We ran r2SCAN on orthorhombic Ni3Cu in Imm2 and found that its density of states within about 0.4 eV of the Fermi energy is 1.056 states/eV per atom, its electron spin polarization in an energy window around E_F is -68.60 % and its maximum spin magnetic moment on a single atom is 0.667 μ_B.